DFT results

crystal  space group  method  remark  mixing energy relative to HfO2 and ZrO2 in the P21/c structure [meV/atom]
HfZrO4  #7  LDA  doubtful: it includes the strain energy of another functional's geometry  0.103